Computed values

PBEsol run on ZrHfSr2O6 (space group #87) (remark: doubtful: it includes the strain energy of another functional's geometry) finished: mixing energy relative to SrZrO3 and SrHfO3 in the I4/mcm structure = -0.021 meV atom⁻¹